Computed values

Formula & Symmetry & Theory & Result \\
\hline
BaBr9Cs3Mn2 & No. 164 & r²SCAN+U+rVV10 & VB1–VB2 splitting in the spin channel of the VBM 0.00 eV \\
stannite Cu2MnS4Sn & - & r2SCAN & average Bader volume of Cu 13.9 Å3; average Bader volume of Mn 14.0 Å3; average Bader volume of Sn 18.6 Å3; average Bader volume of S 25.5 Å3 \\
NiO6Ta2 & No. 136 & r²SCAN+U & mean combined spin moment of each Ni atom and the polarization it induces 2 Bohr magnetons \\
BaAgF5 & P-1 & r2SCAN & silver electric field gradient (V_zz) -26.1 ×10²¹ V/m²; EFG asymmetry (Ag) 0.06; barium electric field gradient (V_zz) 9.24 ×10²¹ V/m²; EFG asymmetry (Ba) 0.39; modulus of the barium nuclear quadrupole coupling e²Qq/h 52.7 MHz; frequency of the uppermost Ba NQR line 27.0 MHz \\
Ba3Ge2MgO8 & No. 164 & r2SCAN & magnesium electric field gradient (V_zz) -0.35 ×10²¹ V/m²; EFG asymmetry (Mg) 0.00; modulus of the magnesium nuclear quadrupole coupling e²Qq/h 1.67 MHz; frequency of the uppermost Mg NQR line 0.501 MHz; germanium electric field gradient (V_zz) -6.71 ×10²¹ V/m²; EFG asymmetry (Ge) 0.00 \\
Au3Ni2Zn4 & No. 12 & r2SCAN & PDOS(E_F) of nickel 3d orbitals per eV per atom of Ni 0.53; PDOS(E_F) of gold 5d orbitals per eV per atom of Au 0.063; PDOS(E_F) of zinc 3d orbitals per eV per atom of Zn 0.007 \\
NaC2O3N2H3 & P21/m & GW (G₀W₀@r²SCAN) & calculated minimum direct band gap 4.70 eV; VBM quasiparticle weight Z 0.77; QP weight at the CBM 0.78 \\
Au4MgY & No. 12 & r2SCAN & Y 4d PDOS per atom integrated over occupied states 2.3; occupied Y 4d band center relative to the Fermi level -2.96 eV; Au 5d PDOS per atom integrated over occupied states 9.7; occupied Au 5d band center relative to the Fermi level -4.66 eV \\
InNaSeTe & No. 9 & r²SCAN+rVV10 shifted to the HSE06 gap & 589 nm refractive index for polarization 5° off the c-axis 2.64; principal refractive index at 589 nm (axis close to the bc-plane normal) 2.75; index of refraction for b-polarized light (589 nm) 2.83 \\
MoN2Sc & No. 166 & r2SCAN & Sc 3d PDOS per atom integrated over occupied states 1.5; occupied Sc 3d band center relative to the Fermi level -4.75 eV; Mo 4d PDOS per atom integrated over occupied states 4.4; occupied Mo 4d band center relative to the Fermi level -3.89 eV; N 2p PDOS per atom integrated over occupied states 4.2; occupied N 2p band center relative to the Fermi level -5.29 eV \\
BiO6Sr3 & No. 148 & r2SCAN & 11 component of the elastic stiffness tensor in Voigt notation 125 GPa; 12 component of the elastic stiffness tensor in Voigt notation 65.8 GPa; 13 component of the elastic stiffness tensor in Voigt notation 67.3 GPa; 33 component of the elastic stiffness tensor in Voigt notation 107 GPa; 44 component of the elastic stiffness tensor in Voigt notation 23.5 GPa; 14 component of the elastic stiffness tensor in Voigt notation 1.2 GPa \\
FeLa2N3 & No. 15 & r2SCAN & incompressibility 126 GPa \\
Au4Zn3 & No. 229 & r2SCAN & Au 5d PDOS per atom integrated over occupied states 9.8; occupied Au 5d band center relative to the Fermi level -4.76 eV; Zn 3d PDOS per atom integrated over occupied states 10; occupied Zn 3d band center relative to the Fermi level -7.84 eV \\
C9H11IO3 & P-1 & r²SCAN+rVV10 & energy above the ground-state hull 197 meV atom⁻¹; cohesive energy of the solid 4.66 eV per atom; ρ 2.07 g/cm³; DFT+SOC formation energy -0.279 eV per atom \\
Ag2Ca6Sn7 & No. 12 & r2SCAN & 11 component of the elastic stiffness tensor in Voigt notation 79.3 GPa; 12 component of the elastic stiffness tensor in Voigt notation 30.4 GPa; 13 component of the elastic stiffness tensor in Voigt notation 30.7 GPa; 22 component of the elastic stiffness tensor in Voigt notation 75.9 GPa; 23 component of the elastic stiffness tensor in Voigt notation 26.6 GPa; 33 component of the elastic stiffness tensor in Voigt notation 87.7 GPa \\
Cs2Ag2UTe4 & C2/m & r²SCAN+rVV10 & electron DOS mass m_de 2.8 m₀; effective density of states in the conduction band at 300 K 1.2e+20 cm^-3; E(next same-spin CB) − E(lowest CB) 0.23 eV; energy distance to the bottom of the conduction band of opposite spin 1.05 eV; m_h 0.91 m₀; hole DOS mass m_dh 1.3 m₀ \\
CrMg30MnO32 & No. 123 & r²SCAN+U & average Bader volume of Mg 4.5 Å3; average Bader volume of Mn 9.1 Å3; average Bader volume of Cr 9.2 Å3; average Bader volume of O 14.0 Å3 \\
GdO2SeY & No. 156 & r2SCAN & average Bader volume of Gd 15.3 Å3; average Bader volume of Y 13.4 Å3; average Bader volume of O 14.7 Å3; average Bader volume of Se 30.3 Å3 \\
Au3FePd4 & No. 123 & r2SCAN & atomic volume 15.6 Å^3/atom \\
GaRh2Zn & No. 225 & r2SCAN & ε_2^inter(3 eV) 12; ε_2^inter(5 eV) 3.9 \\
AgNiSnS4 & Imma & r2SCAN & average partial charge on silver by Bader partitioning 0.46 e; average partial charge on nickel by Bader partitioning 0.84 e; average partial charge on tin by Bader partitioning 1.67 e; average partial charge on sulfur by Bader partitioning -0.74 e \\
NbRh5Ti2 & No. 55 & r2SCAN & average partial charge on titanium by Bader partitioning 1.53 e; average partial charge on niobium by Bader partitioning 1.40 e; average partial charge on rhodium by Bader partitioning -0.89 e \\
CsIrO8P2 & No. 148 & r2SCAN & atomic volume 15.4 Å^3/atom \\
AgF6Hf & No. 225 & HSE06 & calculated minimum direct band gap 2.49 eV; calculated SOC-corrected band gap 2.25 eV \\